Relaxed structures from a DFT study of these cases:
- Ag in place of one Ti atom in the top plane of the Si/Ti-terminated C54-TiSi2(131) surface; axes a < b < c
- Ag in place of one Ti atom 0.6 Å below the Si/Ti-terminated C54-TiSi2(131) surface; axes a < b < c
- Ag in place of one Ti atom 2.8 Å below the Si/Ti-terminated C54-TiSi2(131) surface; axes a < b < c
- Ag in place of one Ti atom 4.6 Å below the Si/Ti-terminated C54-TiSi2(131) surface; axes a < b < c

They can include metastable forms, forms that only their symmetry keeps from distorting, and reference structures, such as a clean host or a free molecule. Many lattices were held, and may come from another functional. Learned potentials proposed many of the starting structures, and made any amorphous part.

A slab (1 Ag, 40 Si and 19 Ti atoms), relaxed in rev-vdW-DF2 with the first 18 atoms held:
60
Lattice="8.3057 0 0 -4.139 8.8658 0 0 0 23.3" pbc="T T F"
Si -1.577 3.965 5.5
Si 1.216 3.954 5.54
Ti 3.972 3.96 5.52
Ti -2.25 8.393 5.52
Si 0.507 8.398 5.5
Si 3.299 8.387 5.54
Si 0.493 1.588 6.075
Si 3.285 1.577 6.115
Ti 6.042 1.582 6.095
Ti -0.18 6.015 6.095
Si 2.576 6.021 6.075
Si 5.368 6.01 6.115
Ti -0.194 3.316 7.821
Si 2.562 3.321 7.801
Si 5.355 3.31 7.841
Si -0.868 7.743 7.841
Ti 1.889 7.749 7.821
Si 4.646 7.754 7.801
Si 4.608 0.958 8.323
Si -1.609 5.388 8.323
Ti 1.863 0.941 8.362
Si 7.421 0.933 8.381
Si 1.2 5.361 8.385
Ti 3.952 5.371 8.378
Si 1.179 2.666 10.13
Ti 3.953 2.679 10.111
Si 6.71 2.669 10.087
Ti -2.274 7.101 10.102
Si 0.483 7.092 10.085
Si 3.257 7.09 10.137
Si 0.465 0.305 10.641
Si 3.252 0.301 10.673
Ti 6.003 0.294 10.676
Ti -0.21 4.726 10.699
Si 2.548 4.731 10.686
Si 5.341 4.73 10.7
Ti -0.2 2.015 12.442
Si 2.542 2.036 12.383
Ti 1.853 6.437 12.438
Si 4.632 6.457 12.426
Si 5.363 2.006 12.464
Si -0.871 6.425 12.471
Si 0.361 8.544 12.823
Si 3.332 8.51 12.895
Si -1.626 4.065 12.963
Ti 3.937 4.083 12.984
Ti -2.29 8.522 12.961
Si 1.225 4.043 13.094
Si 6.607 1.477 14.611
Ti 3.936 1.406 14.678
Ti -2.262 5.828 14.673
Si 0.29 5.831 14.656
Si 1.193 1.379 14.756
Si 3.421 5.789 14.82
Ag 1.845 7.874 15.046
Ti -0.246 3.435 15.281
Si 2.508 3.53 15.312
Si 5.266 3.524 15.314
Si -3.505 7.929 15.358
Si -1 7.965 15.351

A slab (1 Ag, 40 Si and 19 Ti atoms), relaxed in rev-vdW-DF2 with the first 18 atoms held:
60
Lattice="8.3057 0 0 -4.139 8.8658 0 0 0 23.3" pbc="T T F"
Si -1.577 3.965 5.5
Si 1.216 3.954 5.54
Ti 3.972 3.96 5.52
Ti -2.25 8.393 5.52
Si 0.507 8.398 5.5
Si 3.299 8.387 5.54
Si 0.493 1.588 6.075
Si 3.285 1.577 6.115
Ti 6.042 1.582 6.095
Ti -0.18 6.015 6.095
Si 2.576 6.021 6.075
Si 5.368 6.01 6.115
Ti -0.194 3.316 7.821
Si 2.562 3.321 7.801
Si 5.355 3.31 7.841
Si -0.868 7.743 7.841
Ti 1.889 7.749 7.821
Si 4.646 7.754 7.801
Si 4.604 0.96 8.316
Si -1.61 5.389 8.322
Ti 1.863 0.94 8.368
Si 7.422 0.929 8.375
Si 1.198 5.363 8.375
Ti 3.949 5.373 8.363
Si 1.187 2.66 10.136
Ti 3.961 2.672 10.113
Si 6.712 2.66 10.088
Ti -2.285 7.111 10.095
Si 0.481 7.096 10.069
Si 3.269 7.098 10.12
Si 0.469 0.311 10.677
Si 3.245 0.302 10.682
Ti 6.004 0.286 10.676
Ti -0.212 4.723 10.704
Si 2.556 4.734 10.654
Si 5.362 4.724 10.712
Si -0.84 6.517 12.33
Si 4.558 6.502 12.269
Ti -0.211 2.034 12.433
Si 2.56 2.039 12.383
Si 5.365 2.005 12.443
Ti 1.858 6.462 12.418
Si -1.645 4.085 12.92
Si 1.22 4.051 13.021
Ti 3.947 4.094 12.978
Si 0.461 8.522 12.975
Ti -2.301 8.54 13.068
Si 3.326 8.481 13.081
Ti 3.95 1.464 14.645
Si 6.603 1.45 14.626
Si 1.236 1.532 14.716
Si 0.486 5.837 14.694
Si 3.172 5.823 14.709
Ag -2.353 5.978 14.692
Ti 1.841 7.879 15.234
Ti -0.273 3.504 15.263
Si 5.394 3.512 15.298
Si -0.769 7.973 15.281
Si 4.416 8.124 15.346
Si 2.59 3.504 15.367

A slab (1 Ag, 40 Si and 19 Ti atoms), relaxed in rev-vdW-DF2 with the first 18 atoms held:
60
Lattice="8.3057 0 0 -4.139 8.8658 0 0 0 23.3" pbc="T T F"
Si -1.577 3.965 5.5
Si 1.216 3.954 5.54
Ti 3.972 3.96 5.52
Ti -2.25 8.393 5.52
Si 0.507 8.398 5.5
Si 3.299 8.387 5.54
Si 0.493 1.588 6.075
Si 3.285 1.577 6.115
Ti 6.042 1.582 6.095
Ti -0.18 6.015 6.095
Si 2.576 6.021 6.075
Si 5.368 6.01 6.115
Ti -0.194 3.316 7.821
Si 2.562 3.321 7.801
Si 5.355 3.31 7.841
Si -0.868 7.743 7.841
Ti 1.889 7.749 7.821
Si 4.646 7.754 7.801
Si 4.606 0.961 8.32
Si -1.61 5.382 8.325
Ti 1.861 0.936 8.359
Si 7.417 0.936 8.382
Si 1.216 5.357 8.396
Ti 3.951 5.376 8.394
Si 0.422 7.136 9.981
Si 1.193 2.64 10.149
Ti 3.97 2.65 10.138
Si 6.726 2.668 10.105
Ti -2.277 7.102 10.105
Si 3.317 7.156 10.052
Si 2.549 4.695 10.557
Si 0.472 0.298 10.703
Si 3.269 0.28 10.724
Ti 5.998 0.307 10.686
Ti -0.189 4.724 10.694
Si 5.343 4.722 10.688
Ti -0.215 2.048 12.435
Si 2.518 2.045 12.383
Si 4.731 6.434 12.425
Ag 1.894 6.457 12.352
Si 5.345 2.019 12.474
Si -0.949 6.417 12.454
Si 0.414 8.54 12.942
Si -1.62 4.084 13
Ti 3.915 4.096 12.989
Ti -2.274 8.497 13.02
Si 1.233 4.037 13.2
Si 3.381 8.526 13.178
Si 1.215 1.422 14.715
Ti 3.941 1.415 14.674
Si 6.565 1.457 14.683
Ti -2.235 5.818 14.719
Si 3.465 5.743 14.978
Si 0.391 5.822 15.134
Si -0.8 7.888 15.232
Ti 1.895 7.868 15.226
Ti -0.278 3.452 15.258
Si 2.501 3.525 15.332
Si 5.191 3.562 15.334
Si 4.579 7.875 15.298

A slab (1 Ag, 40 Si and 19 Ti atoms), relaxed in rev-vdW-DF2 with the first 18 atoms held:
60
Lattice="8.3057 0 0 -4.139 8.8658 0 0 0 23.3" pbc="T T F"
Si -1.577 3.965 5.5
Si 1.216 3.954 5.54
Ti 3.972 3.96 5.52
Ti -2.25 8.393 5.52
Si 0.507 8.398 5.5
Si 3.299 8.387 5.54
Si 0.493 1.588 6.075
Si 3.285 1.577 6.115
Ti 6.042 1.582 6.095
Ti -0.18 6.015 6.095
Si 2.576 6.021 6.075
Si 5.368 6.01 6.115
Ti -0.194 3.316 7.821
Si 2.562 3.321 7.801
Si 5.355 3.31 7.841
Si -0.868 7.743 7.841
Ti 1.889 7.749 7.821
Si 4.646 7.754 7.801
Si 4.546 0.978 8.204
Si 7.479 0.932 8.251
Si -1.617 5.393 8.324
Ti 1.865 0.94 8.383
Si 1.216 5.359 8.392
Ti 3.952 5.371 8.378
Si 6.695 2.756 9.996
Si 0.433 7.09 10.033
Si 1.172 2.676 10.127
Ti 3.977 2.685 10.093
Ti -2.25 7.148 10.113
Si 3.363 7.052 10.207
Si 0.581 0.338 10.734
Si 3.19 0.342 10.71
Ag 6.044 0.303 10.713
Ti -0.186 4.732 10.715
Si 2.546 4.738 10.673
Si 5.368 4.752 10.727
Si 2.585 2.058 12.428
Si 4.656 6.514 12.397
Ti -0.185 2.036 12.507
Si -0.852 6.457 12.452
Ti 1.941 6.46 12.483
Si 5.389 2.049 12.565
Si -1.618 4.115 12.943
Ti 3.947 4.13 12.95
Ti -2.239 8.553 13.037
Si 1.223 4.087 13.066
Si 0.443 8.433 13.107
Si 3.435 8.469 13.305
Ti 3.963 1.406 14.641
Si 6.593 1.438 14.682
Ti -2.218 5.844 14.699
Si 0.415 5.875 14.718
Si 1.257 1.413 14.819
Si 3.393 5.837 14.785
Ti -0.25 3.457 15.226
Si 2.564 3.518 15.256
Si 5.245 3.536 15.276
Ti 1.876 7.866 15.304
Si -0.895 7.962 15.344
Si -3.651 7.914 15.413
